Calculated properties

B3 (zinc blende) GaN with 4.17% of the anion sites substituted by P, σ = 0, Ga48P2N46 supercell | r2SCAN (remark: not checked against measurements) | energy difference from the wurtzite phase, E − E_wurtzite: 12.8 meV per formula unit
non-crystalline SiO2 with free OH at an areal density of 1.4 nm⁻², etch step (*O)2Si(OH)2 + H2O(g) + H2O(g) → (*O)Si(OH)3 + *OH + H2O(g) (H2O breaking the Si-O back bond, with a second H2O as the proton's relay; once the site has reacted with 1 H2O), scission of the 1.61 Å bond at the Si with starting Si-O bonds of 1.61, 1.63, 1.63 and 1.64 Å, in-plane cell area 1.45 nm² | r2SCAN+rVV10 (remark: one patch of a glass that a learned potential made; one site of one small amorphous model; the surface is metastable, as it has a lower form) | newly formed Si–O bond distance in the product state: 1.60 Å | newly formed O–H bond distance in the product state: 0.97 Å